First-principles data

tetragonal FeTiWO6 (space group #102) was studied in r2SCAN+U shifted to the HSE06 gap, where its long-wavelength refractive index equals 2.53, its optical permittivity ε_opt equals 6.40, its n(589 nm) equals 2.79, its birefringence in the long-wavelength limit equals 0.089, its refractive-index anisotropy at 589 nm equals 0.124 and its E_onset (direct absorption, α = 1/μm) equals 1.85 eV. trigonal Mg3Cd2O4(OH)2 (space group #164) was studied in r2SCAN+rVV10 shifted to the HSE06 gap, where its E_onset (direct absorption, α = 1/μm) equals 4.09 eV, its calculated absorption edge offset above Eg equals 0.59 eV, its E_onset (direct absorption, α = 10/μm) equals 4.60 eV, its direct optical absorption coefficient α at λ = 589 nm equals 0.00 per μm and its theoretical maximum power conversion efficiency of a 0.5 μm thick solar cell from direct absorption equals 0.4 %. CuCo2Fe3(PO4)6 (space group P1) was studied in r2SCAN+U, where its V/N equals 11.8 Å³ per atom. Within r2SCAN+rVV10 shifted to the HSE06 gap, triclinic C11H10ClNO2S (space group #2) is found to have an index of refraction at 589 nm along a principal axis tilted 34° from b of 1.59, a refractive index at 28° from [001] at a wavelength of 589 nm of 1.82 and a refractive index at 589 nm in a direction 38° from the a axis of 1.95.